one-shot HSE06 on r²SCAN+rVV10 orbitals and geometries gives a vacuum-separated HfO2 (111) slab containing 5 cation layers and constructed from the monoclinic structure (space group P21/c) (1 NH3 adsorbed on each surface per 49 Å² cell) (remark: not checked against measurements; sensitive to the arrangement of H; the k-mesh can miss a band edge) an IP (average of both sides) of 6.80 eV, a mean of the top- and bottom-surface EAs of 0.94 eV and a calculated energy band gap (counting any surface states) of 5.9 eV. r²SCAN+rVV10 gives a free-standing (211) slab of antipolar orthorhombic (Pbca) ZrO2 with 5 cation layers (hkl for a 10.1 × 5.3 × 5.1 Å cell, ε_biax = -1.5%, bare) (remark: not checked against measurements; the k-mesh can miss a band edge) an IP (average of both sides) of 7.18 eV, a mean of the top- and bottom-surface EAs of 3.15 eV and a calculated energy band gap (counting any surface states) of 4.0 eV. one-shot HSE06 on r²SCAN+rVV10 orbitals and geometries predicts that a free-standing (001) film of 6 cation layers cut from monoclinic (P21/c) Hf0.5Zr0.5O2 (Hf and Zr in alternate planes, 1×2 cell, bare) (remark: this method missed its lab check; the k-mesh can miss a band edge) has a bulk-referenced ionization potential (average of the two surfaces) of 8.71 eV.